aqueous-phase hydrolysis of the Si-O linkage by water in the SiF3-OSiH3 cluster representing SiO2, 2 additional explicit water molecules, pure water, associative mechanism by DLPNO-CCSD(T)/CBS//B3LYP-D4 plus ωB97M-V/SMD solvation (remark: this method missed its lab check) => Gibbs free energy of the fourth transition state (Si-O bond cleavage) relative to the separated reactants at 25 °C 41.4 kJ/mol, relative Gibbs energy of the post-reaction complex (25 °C, separated reactants as zero) 37.4 kJ/mol